A freestanding sheet of Ca2Cl2S (R-3m) (1 layer thick) was studied in sX-LDA, where its ionization energy equals 7.77 eV.